[r2SCAN+rVV10] Fm-3m Pd(100) on I-42d MgSiAs2(110): closest atomic contact across the interface = 2.30 Å, interface dipole = 0.771 eV
[r2SCAN+rVV10] PtO2 (010)/GaP (110) stack: separation work = 2.03 J/m², closest atomic contact across the interface = 1.64 Å, interface dipole = 2.27 eV
[r2SCAN+rVV10] MgBr2 (0001)/Rb2S (111) stack: separation work = 0.149 J/m², closest atomic contact across the interface = 3.50 Å, interface dipole = 0.205 eV
[r2SCAN+rVV10] Sn (100)/ZrTe (11-20) stack, lattice match 2: separation work = 1.26 J/m², closest atomic contact across the interface = 2.99 Å, Φ(Sn) − Φ(ZrTe) = 0.405 eV